Within ωB97X, AlCu2GaS4 (No. 82) is found to have a calculated smallest direct gap of 7.366 eV.